When Li₆BaZn₂ (#164) is calculated with DFT-r2SCAN, the cell volume per atom is 22.6 Å³/atom. When LiSb₃O₈ (#14) is calculated with DFT-r2SCAN, the max(⟨me*⟩, ⟨mh*⟩) is 1.73 m_e and the average effective mass m* of the heavier charge carrier relative to that of the lighter one is 4.90. We ran a learned potential, at 300 K with vibrations, on a structure that the potential relaxed and DFT didn't on NiMnO₂ (#166) and found that its finite-temperature volume V at 300 K (MLIP, vibrations included) is 9.99 Å³/atom. When AlVO₄ (aluminum orthovanadate) (#63) is calculated with DFT-r2SCAN, the high-frequency dielectric constant is 3.87. When Tl2Sn2S3 (C2/c) is calculated with r2SCAN, averaged at 300 K, the direction-averaged hole mass is 0.88 m_e. We ran r2SCAN+rVV10 with independent particles and HSE06's gap, where absorption reaches 1 per μm on Ag₂Te₃ (#5) (gap: HSE06, wavelength: 2000, thickness: 500) (remark: by direct transitions alone, 0.26 eV above the indirect gap) and found that its photon energy at α = 1 × 10⁴ cm⁻¹ is 1.19 eV. When NaBrCl2 (R-3m) is calculated with DFT-r2SCAN, the cell volume per atom is 29.9 Å³/atom. When Ca2AsI (R-3m) is calculated with r2SCAN+rVV10, the D_calc is 3.85 g/cm3, the energy relative to competing phases is -60 meV per atom and the cohesion energy is 3.89 eV atom⁻¹.